| crystal | system | theory | remark | passivation reaction energy (negative if exothermic) exchanging atoms with rhombohedral Sb and Si (Fermi level at mid-gap of GaN) [eV] |
|---|---|---|---|---|
| a Si dangling bond (backed by three N) with Sb in place of the Si near the interface of Si3N4 on the polar faces of GaN | 5.1 Å into the amorphous Si3N4 from interface 2, the N face, (000-1), of GaN against Si3N4 | r²SCAN | one site in one model; not checked against measurements | 1.46 |